First-principles data

[HSE06 on r²SCAN geometries] amorphous indium gallium zinc oxide with an atomic ratio of In:Ga:Zn = 5:1:6, In atom (bonded to 4 O; 3.27 Å from the defect) at interstitial H (charge +1; as a hydroxyl; nearest metals Zn at 2.4 Å, Zn at 2.6 Å, In at 2.7 Å, In at 2.9 Å and Zn at 3.0 Å) (remark: such values missed their lab check, which had only other elements; a learned potential made the glass): ¹¹⁵In quadrupole coupling C_Q (eQV_zz/h) = -178 MHz
[RPBE ΔSCF on r²SCAN+rVV10 geometries] adsorbate-free Cu(111), C atom (bonded to 3 H and N; one of 2 alike) of intact adsorbed Me2NNH2, at a coverage of 1.14/nm² (remark: its lab check passed, but had no case like this; the hole is probably overscreened in this small cell): Fermi-referenced C 1s XPS binding energy calibrated to a single measured peak = 286.34 eV
[transition-state theory on optB88-vdW//r²SCAN+rVV10] amorphous Si3N4 with 4.3×10¹⁴ cm⁻² NH2 and 4.3×10¹⁴ cm⁻² NH, reaction N-H* + TiI4 → N-TiI3* + HI, 1.16 nm² supercell, gas pressure 10 Pa (remark: r2SCAN+rVV10 missed its lab check on sticking probabilities; its edge-sharing tetrahedra may be unusually reactive; one patch of a glass that a learned potential made; other bonds change too; the adsorbed by-product has given its proton to another atom; the slab has a lower form): log10 of the net rate per site in s⁻¹ at 150 °C, ignoring competing reactions = 4.0, log10 of the net rate per site in s⁻¹ at 250 °C, ignoring competing reactions = 3.8, log10 of the net rate per site in s⁻¹ at 350 °C, ignoring competing reactions = 3.1, log10 of the net rate per site in s⁻¹ at 450 °C, ignoring competing reactions = 2.4
[ωB97M-V//ωB97X-D3(BJ)] dissociation of SiHFBrI⁻ into SiHFI and Br⁻ in the gas phase (remark: not checked against measurements): ΔE of dissociation at 0 K = 1.67 eV
[GGA-PBEsol] tetragonal (P42/nmc) HfO2:Al with Al at a cation-site fraction of 18.8% and compensating V_O at an O-site fraction of 4.69%, fully relaxed Hf26Al6O61 supercell, one special quasi-random structure (remark: the same calculation in r2SCAN+rVV10 missed its lab check; the tetragonal cell is distorted, and is tetragonal only on average): mean static relative permittivity at constant strain = 24.6, lowest eigenvalue of the clamped static dielectric tensor = 19.1, intermediate principal value of the clamped static dielectric tensor = 24.8, maximum principal value of the clamped static dielectric tensor (constant strain) = 30.0
[ωB97M-V//ωB97X-D3(BJ)] gas-phase dissociative electron attachment e⁻ + BCl2(Me-amd) → BCl2⁻ + Me-amd, Me-amd: N,N'-dimethylacetamidinato (remark: not checked against measurements): reaction threshold energy from thermochemistry at 0 K = 3.98 eV
[ωB97M-V/SMD//B3LYP-D4 with no outer waters] formation of [Ge(C2H4NO2)2(OH)2] from [Ge(C2H4NO2)(OH)3(H2O)] and C2H5NO2 in aqueous solution with release of 2 H2O, ligand, in any protonation state: glycinate (remark: not checked against measurements, and ωB97M-V/SMD's mean absolute error on binding constants is 8.1 log units): logarithm of the equilibrium constant (log_10 K) at 25 °C = 8.0, standard reaction Gibbs energy at 25 °C = -45.5 kJ/mol
[r2SCAN meta-GGA] S substituting for Ni at the metastable form of the coincidence interface of Si-terminated NiSi2(111) with N-terminated TiN(111), solute on an Ni site, 1.5 Å from the interface, 0.88 nm²/solute, 7:12 matched surface cells, rotated 10.9°, TiN strained by -2.8%/-2.8% (remark: not checked against measurements; an idealized interface, with no sites tried inside the TiN; the clean interface may be only metastable): solute binding energy relative to a substitutional site in bulk NiSi2, negative if bound = -3.40 eV
[HSE06 hybrid DFT] orthorhombic PtNbGe (space group Pnma, #62), crystal structure from r2SCAN, cell edges b, a, c in order of increasing length: ballistic-limit conductance per cross-sectional area, current crossing the (001) plane = 0.372 ×10¹⁵ S/m², ballistic-limit conductance per cross-sectional area, current crossing the (100) plane = 0.356 ×10¹⁵ S/m², ballistic-limit conductance per cross-sectional area, current crossing the (010) plane = 0.343 ×10¹⁵ S/m², ballistic-limit conductance per cross-sectional area, current crossing the (110) plane = 0.337 ×10¹⁵ S/m², ballistic-limit conductance per cross-sectional area, current crossing the (101) plane = 0.361 ×10¹⁵ S/m², ballistic-limit conductance per cross-sectional area, current crossing the (011) plane = 0.340 ×10¹⁵ S/m²
[B2GP-PLYP-D3(BJ)//ωB97X-D3(BJ)] gas-phase ion-pair dissociation e⁻ + C2H3Cl → CHClCH⁺ (rearranged) + H⁻ + e⁻, parent molecule: chloroethylene (remark: not checked against measurements): reaction threshold energy from thermochemistry at 0 K = 12.15 eV
[ωB97M-V//r²SCAN+rVV10] amorphous Ta2O5 film surface with an areal OH density of 4.7/nm², reaction O-H* + Ru(tmm)(CO)3 → O-Ru(CO)3(tmm·H)* (Ru(tmm)(CO)3 = tricarbonyl(trimethylenemethane)ruthenium) at a full inhibitor layer of trimethoxy(propyl)silane (bound by Si(nPr)(OMe)3 + H* → SiC5H13O2* + CH4O; 1.6 per nm²), cell footprint 1.27 nm² (remark: not checked against measurements; one patch of a glass that a learned potential made; the slab has a lower form): energy of the adsorbed products relative to the separated reactants = -0.83 eV
[PBE0-D3(BJ)//ωB97X-D3(BJ)] intermediate complex in the ligand exchange InCl3 + AlH3 → InHCl2 + AlH2Cl in the gas phase, singlet, both breaking and forming bonds present (remark: not checked against measurements): enthalpy change from the free reactants at 298 K = -141.5 kJ/mol
[PBE0-D3(BJ) on r²SCAN+rVV10 geometries] borophosphosilicate glass with three B and two P to 14 Si (modelled as Si28B6P4O75), reaction P=O + NH3 → P(NH2)-OH of one molecule with one P=O bond, at the bond with the lowest transition state found (remark: barely checked against measurements; the glass is a bond-switching model; probably about 0.2 eV too low, to judge by coupled cluster on molecules): activation energy Ea from the lowest-energy pre-reaction state at the bond = 1.48 eV
[rev-vdW-DF2] reaction Mo(N(CH3)2)* → Mo(CH3NCH2)* + H* on Si-terminated hexagonal MoSi2(10-11) (remark: this method missed its lab check; the surface itself rearranges; the barrier may be too low, as DFT didn't follow the whole path): reaction barrier measured from the adsorbed reactant = 0.72 eV
[ωB97M-V/SMD//B3LYP-D4 with 12 explicit outer waters] aqueous equilibrium [SiO2(OH)2]²⁻ + C2H5NO2 + H2O ⇌ [Si(C2H4NO2)(OH)5]²⁻, ligand, in any protonation state: glycinate (remark: not checked against measurements, and ωB97M-V/SMD's mean absolute error on binding constants is 1.8 log units): logarithm of the equilibrium constant (log_10 K) at 25 °C = -7.6, standard reaction Gibbs energy at 25 °C = 43.3 kJ/mol
[r²SCAN+rVV10] OH-terminated a-HfO2 (6.7 OH/nm² before exposure) after taking up 5.0 HF/nm², simulation cell with a 1.20 nm² cross-section parallel to the surface (remark: a rebuilt layer, which a real surface needn't reach; from a provisional projection; one patch of a glass that a learned potential made): back-bond strength as mean ICOHP before modification, Hf–O bonds that stay intact at surface Hf bonding to 1 added F = -4.81 eV, final-state average ICOHP of the unbroken back bonds to O of surface Hf atoms having 1 added F neighbors = -4.71 eV